Calculated properties

crystal, symmetry, system, functional, remark, result
"In-Ga-Zn oxide (amorphous, 5:1:6 metal atomic ratio)", -, "H atom (of a hydroxyl; nearest O at 0.974 and 2.02 Å; its O has In at 2.23 Å (which has 6 O), In at 2.30 Å (6 O), In at 2.48 Å (6 O)) at interstitial H (charge +1; as a hydroxyl; nearest metals In at 2.6 Å, Zn at 2.7 Å, In at 2.8 Å, In at 2.8 Å and Ga at 2.9 Å)", LAK on r2SCAN geometries, "such values missed their lab check, which had only other elements; a learned potential made the glass", NQCC C_Q for ²H 0.272 MHz; EFG tensor asymmetry 0.02
wurtzite AlN, P63mc, "Ti on Al's site next to Zn on Al's site, charge +1, spin 1/2, about Cs symmetry, nucleus: Zn with 4 N at 1.95 to 2.21 Å, part of the defect, 2.21 Å from the atom with the most spin", r2SCAN on HSE06 geometries, -, zinc-67 nuclear quadrupole coupling constant (NQCC) 46.2 MHz; spin density integrated over the atom's Voronoi cell 0.056 electrons
Ge dangling bond (backed by two Ge and one Si) with B in place of the Ge near the interface of SiO2 on relaxed Si0.25Ge0.75(001), -, "z = 0.5 Å into Si0.25Ge0.75, with z = 0 at interface 2", r²SCAN, one site in one model; one charge is only metastable; the same calculation in HSE06 missed its lab check, (+2/+1) charge transition level above the VBM of Si0.25Ge0.75 -0.45 eV; (+2/0) charge transition level above the VBM of Si0.25Ge0.75 -1.66 eV; (+1/0) charge transition level above the VBM of Si0.25Ge0.75 -2.86 eV
inward diffusion of F at the stepped Mo(321) surface, -, "the most weakly bound atom of an adsorbed layer of 10.8 F atoms/nm² (6 per cell), with the others left on the surface, from its most stable site on the surface to that up to 2.15 Å deep", rev-vdW-DF2 + harmonic transition-state theory, not checked against measurements; a lower route may have been missed, log₁₀(k/s⁻¹) at 200 °C -40.9; log₁₀(k/s⁻¹) at 300 °C -31.6; log₁₀(k/s⁻¹) at 400 °C -25.1